compound & symmetry & case & theory & remark & result \\
\hline
Ba5Ga & P4/mmm & - & AM05 & - & density of electronic states g(E) within roughly 0.2 eV on either side of the Fermi level 1.472 states/eV per atom \\
Ti2ZnSb3 & P-4m2 & - & LAK & - & density of electronic states g(E) within roughly 0.2 eV on either side of the Fermi level 0.623 states/eV per atom \\
Hf3MnP4 & P3m1 & - & r²SCAN+rVV10 & - & density of electronic states g(E) within roughly 0.2 eV on either side of the Fermi level 0.348 states/eV per atom \\
Hf2ZrCN2 & I4/mmm & - & optB88-vdW & - & density of electronic states g(E) within roughly 0.2 eV on either side of the Fermi level 0.238 states/eV per atom \\
Ag2In & R3m & - & LDA & - & density of electronic states g(E) within roughly 0.2 eV on either side of the Fermi level 0.306 states/eV per atom \\
Ba2MnO3 & Immm & - & HSEsol & - & density of electronic states g(E) within roughly 0.2 eV on either side of the Fermi level 0.096 states/eV per atom; electron spin polarization in an energy window around EF 50.56 %; largest single-site spin moment (m_max) 3.082 μ_B \\
TiWPtAl5 & Pmm2 & - & HSE06 & - & density of electronic states g(E) within roughly 0.2 eV on either side of the Fermi level 0.413 states/eV per atom \\
AgCu2AsTe4 & I-42m & biaxially strained by +0.8% in the (001) plane & MS0 & - & density of electronic states g(E) within roughly 0.2 eV on either side of the Fermi level 0.216 states/eV per atom \\
SrMgCuGa & R3m & - & r²SCAN+SOC & - & density of electronic states g(E) within roughly 0.2 eV on either side of the Fermi level 0.556 states/eV per atom \\
MgScTiCSn & Pmmm & +2.25% [010] uniaxial strain, lateral dimensions fixed & SOGGA & - & density of electronic states g(E) within roughly 0.2 eV on either side of the Fermi level 0.593 states/eV per atom; strain energy Es 4.906 meV per atom; axial stress under uniaxial loading (tensile positive) 4.209 GPa \\
T′-La2CuO4 & I4/mmm & ε_biax = +2% in the (001) plane, all other strains zero & LDA & - & density of electronic states g(E) within roughly 0.2 eV on either side of the Fermi level 0.234 states/eV per atom \\
AlTiZnGa & Pmmm & - & r²SCAN+D3(BJ)-ATM & - & density of electronic states g(E) within roughly 0.2 eV on either side of the Fermi level 0.272 states/eV per atom; avg. Fermi velocity vF 6.893 10⁵ m/s \\
Sn3Pb3Si2 & P3m1 & - & HSE06 & - & density of electronic states g(E) within roughly 0.2 eV on either side of the Fermi level 0.159 states/eV per atom \\
PdCu2 & Fd-3m & - & r²SCAN & - & density of electronic states g(E) within roughly 0.2 eV on either side of the Fermi level 0.316 states/eV per atom \\
delafossite PdCoO2 & R-3m & - & r²SCAN & - & density of electronic states g(E) within roughly 0.2 eV on either side of the Fermi level 0.122 states/eV per atom \\
ZnAl2B6 & P6/mmm & constrained to the MgAl2B6 lattice & LDA & - & density of electronic states g(E) within roughly 0.2 eV on either side of the Fermi level 0.105 states/eV per atom \\
ScRh2Cu & P4/mmm & - & r²SCAN & - & density of electronic states g(E) within roughly 0.2 eV on either side of the Fermi level 1.176 states/eV per atom; avg. Fermi velocity vF 2.897 10⁵ m/s; direction-averaged Drude plasma frequency 4.957 eV; in-plane Drude plasma frequency 5.188 eV; ħω_p,c 4.460 eV; orientation-averaged ρλ product 7.271 10⁻¹⁶ Ω m² \\
La3As2Se & Immm & constrained to the La3As2S lattice & HISS & - & density of electronic states g(E) within roughly 0.2 eV on either side of the Fermi level 0.229 states/eV per atom \\
NiBiIn4 & P4/mmm & - & HSE06 & - & density of electronic states g(E) within roughly 0.2 eV on either side of the Fermi level 0.354 states/eV per atom \\
TiNb5 & Cmmm & P = 7.5 GPa & HSE03 & - & density of electronic states g(E) within roughly 0.2 eV on either side of the Fermi level 1.189 states/eV per atom \\
PtPd2 & Cmcm & -4.5% uniaxial strain along [001], other dimensions held & AM05 & - & density of electronic states g(E) within roughly 0.2 eV on either side of the Fermi level 1.810 states/eV per atom \\
SrAg4Sb2 & R-3m & +3% uniaxial strain along [11-20] & SCAN+rVV10 & - & density of electronic states g(E) within roughly 0.2 eV on either side of the Fermi level 0.126 states/eV per atom \\
Ta2WGe6 & C222 & - & HISS & - & density of electronic states g(E) within roughly 0.2 eV on either side of the Fermi level 0.175 states/eV per atom \\
BaLaGa4 & P6/mmm & - & r²SCAN+D4 & - & density of electronic states g(E) within roughly 0.2 eV on either side of the Fermi level 0.415 states/eV per atom \\
Ni6GeSi2 & P-6 & on the lattice of Pd6GeSi2 & HISS+SOC & - & density of electronic states g(E) within roughly 0.2 eV on either side of the Fermi level 0.240 states/eV per atom \\
ZrCuIn & P6_3/mmc & constrained to the ZrAuIn lattice & LDA & - & density of electronic states g(E) within roughly 0.2 eV on either side of the Fermi level 0.360 states/eV per atom \\
PtPdTe4 & P-3m1 & - & OFR2 & doubtful: the average over energy may be far from the value at the Fermi level itself, and can even change the other way & density of electronic states g(E) within roughly 0.2 eV on either side of the Fermi level 0.452 states/eV per atom \\
LaRhAs & I4_1md & ε_biax = -2.25% in the (001) plane, all other strains zero & HSE06 & - & density of electronic states g(E) within roughly 0.2 eV on either side of the Fermi level 0.381 states/eV per atom; strain energy Es 16.74 meV per atom; average of the two in-plane principal stresses (tension taken as positive) -5.786 GPa \\
Cu2ZnAl & Fm-3m & constrained to the Ir2ZnAl lattice & LDA & - & density of electronic states g(E) within roughly 0.2 eV on either side of the Fermi level 0.178 states/eV per atom; avg. Fermi velocity vF 14.08 10⁵ m/s \\
IrRh7 & Fm-3m & - & LDA (VWN) & - & density of electronic states g(E) within roughly 0.2 eV on either side of the Fermi level 1.313 states/eV per atom \\
ZrTa2W & P4/mmm & - & r²SCAN & - & density of electronic states g(E) within roughly 0.2 eV on either side of the Fermi level 1.258 states/eV per atom; avg. Fermi velocity vF 4.010 10⁵ m/s; direction-averaged Drude plasma frequency 5.987 eV; in-plane Drude plasma frequency 6.478 eV; ħω_p,c 4.859 eV; orientation-averaged ρλ product 6.421 10⁻¹⁶ Ω m² \\
Ti2ZrVGe2 & P-4m2 & biaxially strained by -1% in the (001) plane & HSE06 & - & density of electronic states g(E) within roughly 0.2 eV on either side of the Fermi level 0.616 states/eV per atom; strain energy Es 2.850 meV per atom; average of the two in-plane principal stresses (tension taken as positive) -2.837 GPa \\